{"compound": "orthorhombic yttrium chromite (121)", "method": "r2SCAN", "adsorption energy of whole CH4 in the try's functional [eV]": -0.20}